Computed values

Calculations on W incorporated on the C sublattice in 3C-silicon carbide (F-43m, cubic) (charge +4, W relaxed off the site, like an interstitial beside a vacancy) with HSE06 (partly with r²SCAN force constants) + T-matrix (remark: not checked against measurements; the defect's scattering is probably a little low; a charged defect's resonance can depend on the cell's size) yield a lowest resonant phonon-scattering frequency (sharp or broad, from the scattering phase shifts) of 2.7 THz.